4H-silicon carbide, O_{C}-V_{Si} associate, 4H polytype, charge 0, spin 1, on the hexagonal site of C and the quasi-cubic site of Si, about Cs symmetry, nucleus: C with 3 Si at 1.82 to 1.84 Å, with the most spin, mean of 2 alike by PBEsol on HSE06 geometries -> isotropic ¹³C hyperfine coupling a 48.7 MHz, axial ¹³C hyperfine coupling b (A∥ = a + 2b) 21.4 MHz, net spin on the atom (in its Voronoi cell) 0.504 electrons